Calculated properties

compound; symmetry; case; functional; remark; result
parallel bilayer of PtS2 on H-MoTe2 in AbA BcA stacking; -; site letters run upward, cations lowercase and anions uppercase, layers constrained to equal in-plane lattice constants; r2SCAN+rVV10; not checked against measurements; "valence band maximum relative to the vacuum above (at K) -5.456 eV; share of the valence band maximum on layer 1 from the bottom 100 %; share of the valence band maximum on layer 2 from the bottom 0.00 %; conduction band minimum relative to the vacuum above (at 0.73 of the way from Γ to K) -4.625 eV; share of the conduction band minimum on layer 1 from the bottom 10 %; share of the conduction band minimum on layer 2 from the bottom 90 %"
the reaction W(CH3)6* → W(CH3)5* + CH3* on Si-terminated tetragonal WSi2(112); -; -; r2SCAN+rVV10//rev-vdW-DF2; the same calculation in rev-vdW-DF2 missed its lab check; "activation barrier from the adsorbed reactant 0.05 eV; energy of the transition state relative to the gas-phase reactant -0.55 eV"
Σ17(223)[1-10] STGB in fcc Rh; -; -; r²SCAN; this method missed its lab check; "grain boundary energy 1.18 J/m²; excess volume per area 0.19 Å"
a-SiO2 with 4.1 F/nm²; -; etch step (*O)2SiF2 + F(g) → (*O)SiF3 + *O• (F• breaking the Si-O back bond, from the Si side), one Si at the site coordinated before the step to F at 1.56 and 1.58 Å and O at 1.60 and 1.61 Å, 1.45 nm² simulation cell; r2SCAN+rVV10; "one patch of a glass that a learned potential made; one site of one small amorphous model; the saddle covers only a later part of the step; the surface is metastable, as it has a lower form"; "Si-F distance at the transition state (a bond that the reaction forms) 1.60 Å; Si-O distance at the transition state (a bond that the reaction breaks) 1.86 Å; lower bound on the transition state's imaginary frequency 67 cm-1"
gas-phase reaction AlH2Br → AlBr + H2; -; -; transition-state theory on PBE0-D3(BJ) with Lindemann falloff; the same calculation in ωB97M-V missed its lab check on main-group rates; log10 of the rate constant in s⁻¹ (300 °C, in 100 Pa of N2) -15.2
bare TiN(100) slab; -; reaction MoOF4 → MoF4* + O*, simulation cell cross-section 1.16 nm²; r2SCAN+rVV10; this method missed its lab check on barriers; "activation barrier (from the adsorbed state) 2.14 eV; transition-state energy (relative to the separated reactants) -3.12 eV"
NiGa; Pm-3m; 1/2[11-1](112) slip; LDA on r2SCAN geometries; not checked against measurements; fault energy after the whole slip (relaxed only along the normal) 735 mJ/m²
underdense amorphous InGaZnO4 of density 5.24 g/cm³; -; "Zn atom (bonded to 4 O; 3.00 Å from the defect) at an O vacancy holding two H (charge +2; as one H on metal and a hydroxyl; the missing O was bonded to 2 In and 2 Zn; nearest metals Zn at 1.9 Å, Zn at 2.0 Å, In at 2.3 Å, In at 2.7 Å and Ga at 3.5 Å)"; LAK on r2SCAN geometries; "such values missed their lab check; a learned potential made the glass"; quadrupole coupling C_Q of ⁶⁷Zn 33.7 MHz
W; Im-3m; surface step with line direction [001] on the (110) plane, 8-fold coordinated W atom (neighbors within 3.28 Å) on the stepped (750) surface with 13.4 Å wide terraces and unreconstructed single-layer steps; GGA-PBEsol; -; "outward displacement from the bulk site (normal to the vicinal surface) -0.19 Å; mean change in its bond lengths from the bulk -3.1 %; centre of its occupied d states (relative to the Fermi level) -2.22 eV"
the reaction SiCl2CH3* → CH3* + SiCl2* on Si-terminated C49-TiSi2(021) (axes a < c < b); -; -; r2SCAN+rVV10//rev-vdW-DF2; not checked against measurements; reaction energy (each species adsorbed separately) -0.32 eV
amorphous Ga2O3 containing an O_i defect; -; site that at defect charge 0 hosts a peroxo group, with two O–Ga bonds of 1.95 and 2.01 Å from one O and two of 2.02 and 2.13 Å from the other; r²SCAN; "a learned potential made the glass; not checked against measurements, and a related check on crystals missed; a single hole may be bound too weakly; one site in one model"; effective correlation energy U -0.82 eV
amorphous In-Zn-O with In:Zn = 1:3; -; Zn atom (bonded to 4 O at 1.92 to 2.07 Å), sample 2, generated by quenching, no defect introduced; r2SCAN with semicore states; "such values missed their lab check; a learned potential made the glass"; quadrupole coupling C_Q of ⁶⁷Zn -19.4 MHz
bare Ru(0001) surface; -; "Si atom (in SiH; bonded to H, and to 3 Ru of the surface) of the adsorbed product of the step SiH3(NiPr2) → SiH3* + NiPr2*, coverage = 0.99/nm2"; PBEsol ΔSCF on r2SCAN+rVV10 geometries; "its lab check passed, but had no case like this; the product may have lower forms"; core-level Si 2p3/2 binding energy (from the Fermi level, calibrated to one measured line) 99.88 eV
the gas-phase dissociative electron attachment e⁻ + SiF3(NiPr2) → SiF2(NiPr2) + F⁻; -; -; r2SCAN-D4//ωB97X-D3(BJ); not checked against measurements; thermochemical threshold energy at 0 K 3.54 eV
Ti(C2H4)F3 adsorbed on Al-terminated Al3Ti(110); -; -; optB88-vdW//rev-vdW-DF2; the same calculation in rev-vdW-DF2 missed its lab check; formation energy (against Ti(s), CH4(g), HF(g) and H2(g)) -4.89 eV
a-InGaZnO (In:Ga:Zn = 2:1:1); -; Ga atom (bonded to 4 O at 1.78 to 1.91 Å), sample 7, generated by quenching, no defect introduced; r2SCAN with semicore states; "such values missed their lab check; a learned potential made the glass; the sign means little, as η is near 1"; quadrupole coupling C_Q of ⁷¹Ga -18.6 MHz